Computed values

compound	space group	case	theory	result
Al$_2$Ba$_3$Si$_2$(100) surface	Immm	6.4 Å slab	r²SCAN+rVV10	work function Φ 2.7 eV
WTaN$_2$(100) surface	Imm2	7.3 Å slab	GGA-PBE	density of states within about 0.2 eV of the Fermi energy 0.430 states/eV per atom
NaIn2	P6/mmm	-	GGA-PBE	a-axis length 5.181 Å; length of lattice vector c 3.510 Å; density 5.141 g cm⁻³; average nearest-neighbor distance 3.150 Å; smallest interatomic separation 2.991 Å
Sn$_3$PbO$_4$	-	point defect Cu$_{\mathrm{Pb}}$ in a sheet, site fraction 1/4	revPBE+D3	maximum local spin moment 0.521 μB
PtTiSi$_2$(010) surface	Pmc2$_1$	14.0 Å slab	GGA-PBE	density of states within about 0.2 eV of the Fermi energy 0.615 states/eV per atom
Al$_2$InPAs$_2$	Imm2	-	PET-OMat-S (machine-learned potential)	formation energy per atom -0.4 eV per atom
CuKS$_2$(100) surface	Cmcm	5.4 Å slab	GGA-PBEsol	average nearest-neighbor distance 2.388 Å; height difference between the highest and lowest nuclei in the film 2.552 Å; smallest interatomic separation 2.178 Å
SnSiGe$_2$	I2$_1$2$_1$2$_1$	-	PET-MAD-S 1.6 (machine-learned potential)	formation energy per atom 0.1 eV per atom